Formula  Symmetry  Method  Volumetric mass density [g/cm3]  Signed distance to the hull of all other phases (positive above) [meV/atom]  Cohesive energy of the solid [eV per atom]
orthorhombic La2ZnO4  Cmce  r2SCAN+rVV10  6.96  43  6.18
monoclinic As2P3Se9  P21/c  r2SCAN+rVV10  4.42  -9  3.03